Calculated properties

Be1 O4 Y2 (Pnma) was studied in hybrid DFT (HSE06), where its computed least direct gap equals 5.77 eV.